DFT results

(100)-oriented ordered GaP0.4Sb0.6 surface (Imm2, no. 44), slab thickness = 6.2 Å | DFT (r2SCAN) | surface energy γ 0.66 J/m2
(100)-oriented HfZn8 surface (I4/mmm, no. 139), slab thickness = 8.3 Å | hybrid DFT (HSE06) (remark: doubtful: it includes the strain energy of another functional's geometry) | surface energy γ 0.98 J/m2
(100)-oriented BaZn2Si2 surface (I4/mmm, no. 139), slab thickness = 4.4 Å | hybrid DFT (HSE06) (remark: doubtful: it includes the strain energy of another functional's geometry) | surface energy γ 0.81 J/m2
BaSrSi (F-43m), (110) surface, 8.2 Å film | DFT (r2SCAN) | surface energy γ 0.57 J/m2
(110)-oriented ScHfCoZn surface (P4mm, no. 99), slab thickness = 9.0 Å | hybrid DFT (HSE06) (remark: doubtful: it includes the strain energy of another functional's geometry) | surface energy γ 1.79 J/m2
(110)-oriented Mg4Ga2N surface (I41/amd, no. 141), slab thickness = 7.5 Å | DFT-PBEsol | surface energy γ 1.25 J/m2
Pt5Al (Cmmm), (010) surface, 17.5 Å film | MEAM (force field) | surface energy γ 2.33 J/m2
NbMo2 (I4/mmm), (001) surface, 14.3 Å film | r2SCAN+SOC | surface energy γ 3.93 J/m2
LaAuO (P4/nmm), (101) surface, 14.1 Å film | DFT-PBEsol | surface energy γ 0.67 J/m2
(110)-oriented Co2CuAl2 surface (I4/mmm, no. 139), slab thickness = 6.0 Å | MACE-MPA-0 (machine-learned potential) | surface energy γ 1.54 J/m2
(001)-oriented wolframite-type gallium orthoniobate surface, slab thickness = 9.9 Å | r2SCAN+D3(BJ)-ATM | surface energy γ 1.56 J/m2
(001)-oriented K2Ag2GeS4 surface (Fddd, no. 70), slab thickness = 20.7 Å | DFT (r2SCAN) | surface energy γ 0.23 J/m2